Task: estimate the r2SCAN+rVV10 result for RbTlCl2F2 (#63).
Answer: volume 25.2 Å3/atom

Q: What does r²SCAN give for AgVF6 (#166)?
A: The volume is 12.5 Å3/atom.

Q: What does r²SCAN give for CoAuTe2 (#166)?
A: The volume is 24.5 Å3/atom.

Task: estimate the r²SCAN result for Co2Al2Si (P-3m1).
Answer: volume 12.7 Å3/atom